DFT results

1. triclinic Ga8Al8As8P7N [P1]: HSEsol enthalpy of formation -0.52 eV per atom
2. orthorhombic Bi2SeS2 [Pnma]: r²SCAN calculated density 6.88 g/cm3, E_compound − E_competing phases 14 meV/atom, cohesive energy 3.00 eV per atom